r²SCAN gives neutral interstitial barium in Ba2ZrTiO6 [Fm-3m, No. 225] (30-site supercell) a largest shift of a host atom of 0.756 Å. GGA-PBE gives a neutral interstitial oxygen atom in tetragonal WSi2 [I4/mmm, No. 139] ((001)-oriented, in-plane biaxial strain of +1%, supercell size 27 atoms) a largest shift of a host atom of 0.272 Å. GGA-PBEsol predicts that a neutral O interstitial in MgCdZn4O6 [Cm] (24-atom cell) has a largest shift of a host atom of 0.845 Å. r²SCAN predicts that a neutral interstitial hydrogen atom in hexagonal diamond (C) (72-site supercell) has a largest shift of a host atom of 0.340 Å.